Computed values

| Compound | Symmetry | Functional | Result |
|---|---|---|---|
| Mg<sub>4</sub>SnN<sub>4</sub> | No. 2 | r2SCAN meta-GGA | elastic stiffness C44 57.0 GPa; elastic stiffness C55 57.6 GPa; elastic stiffness C66 78.9 GPa; elastic stiffness C14 -0.2 GPa; elastic stiffness C15 -1.4 GPa; elastic stiffness C16 -18.2 GPa |
| NaCdCl<sub>3</sub> | No. 148 | r²SCAN+rVV10 shifted to the HSE06 gap | direct absorption onset at α = 1 μm⁻¹ 5.45 eV; theoretical absorption onset relative to the band gap 0.21 eV; direct absorption onset at α = 10 μm⁻¹ 6.00 eV; α<sub>dir</sub>(589 nm) 0.00 per μm; η<sub>max</sub> of an ideal 0.5 μm thick solar cell (direct transitions only) 0.0 % |
| MoPd<sub>6</sub>Cu | No. 123 | r2SCAN meta-GGA | main component V<sub>zz</sub> of the EFG tensor at Mo -3.37 ×10²¹ V/m²; asymmetry parameter of the electric field gradient at Mo 0.00; absolute value of the nuclear quadrupole coupling constant of molybdenum 1.79 MHz; highest ν<sub>NQR</sub>(Mo) 0.537 MHz; main component V<sub>zz</sub> of the EFG tensor at Cu 0.95 ×10²¹ V/m²; asymmetry parameter of the electric field gradient at Cu 0.00 |
| Na<sub>4</sub>CdZnSi<sub>4</sub>O<sub>12</sub> | No. 5 | r2SCAN meta-GGA | average volume of sodium atoms by Bader partitioning 8.7 Å³; average volume of cadmium atoms by Bader partitioning 16.4 Å³; average volume of zinc atoms by Bader partitioning 10.7 Å³; average volume of silicon atoms by Bader partitioning 2.9 Å³; average volume of oxygen atoms by Bader partitioning 17.6 Å³ |